DFT results

When S on O's site next to interstitial H in α-quartz SiO2 (P3221) (net spin 0 μB at charge +1 and 1 μB at charge 0, in a metastable form at charge 0) is calculated with r²SCAN (remark: one charge is never the lowest (negative U); one vibration describes it poorly; such values missed their lab check), the dimensionless Huang–Rhys coupling constant S for the defect relaxing in charge state +1 from its charge 0 geometry is 48, the effective phonon energy ħΩ in charge state +1, along the +1/0 configuration coordinate is 83 meV and the effective phonon energy ħΩ in charge state 0, along the +1/0 configuration coordinate is 50 meV.